Negative charge carriers (e⁻) in V<sub>2</sub>CaO<sub>6</sub> (C2/m, No. 12) was studied in r²SCAN+SOC (remark: The electrons are so heavy that they may hop rather than move in bands, which the calculation assumes), where its peak τ-scaled power factor σS²/τ at 300 K equals 18 ×10¹⁰ W/(m K² s), its peak τ-scaled power factor σS²/τ at 600 K equals 24 ×10¹⁰ W/(m K² s) and its peak τ-scaled power factor σS²/τ at 900 K equals 23 ×10¹⁰ W/(m K² s). Electrons in IrAsSe (Pca21) was studied in r²SCAN+SOC, where its maximum PF/τ at 300 K with a Seebeck coefficient of at least 100 μV/K in magnitude equals 3.3 ×10¹⁰ W/(m K² s) and its maximum PF/τ at 600 K with a Seebeck coefficient of at least 100 μV/K in magnitude equals 22 ×10¹⁰ W/(m K² s). Electrons in BaNb2V2O11 (R-3m) was studied in r²SCAN+SOC, where its peak τ-scaled power factor σS²/τ at 300 K equals 8.5 ×10¹⁰ W/(m K² s), its peak τ-scaled power factor σS²/τ at 600 K equals 26 ×10¹⁰ W/(m K² s) and its peak τ-scaled power factor σS²/τ at 900 K equals 38 ×10¹⁰ W/(m K² s). Holes in Cs3Bi (Fm-3m) was studied in r²SCAN+SOC (remark: The undoped crystal's own electrons and holes change the coefficient by 10 μV/K or more up to 10¹⁸ per cm³ at 600 K and up to 10¹⁹ at 900 K, and the second set's often at heavier doping and lower temperature too. Those values, of which some even have their sign reversed, hang on the gap, and on giving electrons and holes the same relaxation time. r2SCAN usually makes a gap too narrow. HSE06 gives these bands a gap of 0.54 eV), where its peak τ-scaled power factor σS²/τ at 300 K equals 10 ×10¹⁰ W/(m K² s), its peak τ-scaled power factor σS²/τ at 600 K equals 24 ×10¹⁰ W/(m K² s) and its peak τ-scaled power factor σS²/τ at 900 K equals 31 ×10¹⁰ W/(m K² s). Positive charge carriers (holes) in DyPt₃B (No. 99) was studied in r²SCAN+SOC (remark: The undoped crystal's own electrons and holes change the coefficient by 10 μV/K or more up to 10²¹ per cm³ at 300 K, up to 10²¹ at 600 K and up to 10²¹ at 900 K, and the second set's often at heavier doping and lower temperature too. Those values, of which some even have their sign reversed, hang on the overlap, and on giving electrons and holes the same relaxation time. r2SCAN can close a real gap. In the DFT code and without spin-orbit coupling, HSE06 gives these bands no gap), where its peak τ-scaled power factor σS²/τ at 300 K equals 0.20 ×10¹⁰ W/(m K² s), its peak τ-scaled power factor σS²/τ at 600 K equals 0.64 ×10¹⁰ W/(m K² s) and its peak τ-scaled power factor σS²/τ at 900 K equals 1.3 ×10¹⁰ W/(m K² s). Within r²SCAN+SOC, negative charge carriers (e⁻) in Mo<sub>3</sub>InTe<sub>3</sub> (P6<sub>3</sub>/m, No. 176) (remark: The undoped crystal's own electrons and holes change the coefficient by 10 μV/K or more up to 10²⁰ per cm³ at 300 K, up to 10²¹ at 600 K and up to 10²¹ at 900 K, and the second set's often at heavier doping and lower temperature too. Those values, of which some even have their sign reversed, hang on the overlap, and on giving electrons and holes the same relaxation time. r2SCAN can close a real gap) is found to have a peak τ-scaled power factor σS²/τ at 300 K of 2.9 ×10¹⁰ W/(m K² s), a peak τ-scaled power factor σS²/τ at 600 K of 1.2 ×10¹⁰ W/(m K² s) and a peak τ-scaled power factor σS²/τ at 900 K of 2.5 ×10¹⁰ W/(m K² s). Within r²SCAN+SOC, free holes in In<sub>2</sub>Pt<sub>3</sub> (P6<sub>3</sub>/mmc, No. 194) (remark: The undoped crystal's own electrons and holes change the coefficient by 10 μV/K or more up to 10²¹ per cm³ at 300 K, up to 10²¹ at 600 K and up to 10²¹ at 900 K, and the second set's often at heavier doping and lower temperature too. Those values, of which some even have their sign reversed, hang on the overlap, and on giving electrons and holes the same relaxation time) is found to have a peak τ-scaled power factor σS²/τ at 300 K of 3.2 ×10¹⁰ W/(m K² s), a peak τ-scaled power factor σS²/τ at 600 K of 3.9 ×10¹⁰ W/(m K² s) and a peak τ-scaled power factor σS²/τ at 900 K of 0.92 ×10¹⁰ W/(m K² s). Negative charge carriers (e⁻) in AgBaSeF (P4/nmm, No. 129) was studied in HSE06+SOC, where its peak τ-scaled power factor σS²/τ at 300 K equals 2.3 ×10¹⁰ W/(m K² s), its peak τ-scaled power factor σS²/τ at 600 K equals 6.1 ×10¹⁰ W/(m K² s) and its peak τ-scaled power factor σS²/τ at 900 K equals 10 ×10¹⁰ W/(m K² s).